DFT results

Formula, Symmetry, Theory, Remark, Magnetic moment per atom [μB per atom]
TiOBr, Pmmn, RPBE, it relaxed far from the starting structure; in its own antiferromagnetic order, 0.00